DFT results

crystal	symmetry	method	C_abs/V of a small sphere in water (400–700 nm) [μm²/μm³]	C_abs/V of a small sphere in water (700–1350 nm) [μm²/μm³]
hexagonal Ag₂Al₃Eu	P6/mmm	DFT (r2SCAN)	15	5.4
monoclinic Cu₂Ga₃	C2/c	DFT (r2SCAN)	9.1	2.6
MnGaCr4S8	F-43m	DFT (r2SCAN)	7.5	3.0
orthorhombic IrScZr	Pnma	DFT (r2SCAN)	13	6.0
tetragonal AlCu₄ScTiZn	P4/mmm	DFT (r2SCAN)	18	6.2
monoclinic CMoSi₂VY₂	Cm	DFT (r2SCAN)	14	4.7
tetragonal As₄GaSiZn₂	I-42m	DFT (r2SCAN)	5.1	14
tetragonal NiRu₄V₃	I4/mmm	DFT (r2SCAN)	6.9	2.2